DFT results

| crystal | symmetry | case | functional | reflectance at 589 nm [%] | refractive index at 589 nm | extinction coefficient at 589 nm | refractive index at 193 nm | extinction coefficient at 193 nm |
|---|---|---|---|---|---|---|---|---|
| tetragonal PICl6 | #113 | 4 GPa | TASK | 11.03 | 1.994 | 0.000 | 1.499 | 0.632 |